Computed values

Crystal & Space group & Case & Method & Result \\
\hline
Cs2MgI2Cl2 & I4/mmm & -1.5% uniaxial strain along [100] & DFT (r2SCAN) & strain energy per atom 0.540 meV per atom; σ (uniaxial, tension positive) -0.311 GPa \\
Sc3Zn2Ga & P-3m1 & - & PET-MAD-S 1.6 (machine-learned potential) & V/N 18.6 Å³/atom \\
ordered BeS$_{0.2}$Se$_{0.8}$ & R3m & - & DD-RSH-CAM & calculated energy gap 3.90 eV \\
Fe6ZnGe & P4/mmm & - & DFT (PBEsol) & formation energy from the elements -0.06 eV/atom \\